Computed values

We ran DFT (LDA) on a two-dimensional (2D) nanosheet of monoclinic AgO3Se in P21/m (2 layers) and found that its calculated band gap is 0.00 eV.

When Pt substituting for Zn (6-fold site) in Hf3Zn3N in Fd-3m (1 in 12) is calculated with SG4 (remark: doubtful: it includes the strain energy of another functional's geometry), the substitution energy is -1.59 eV.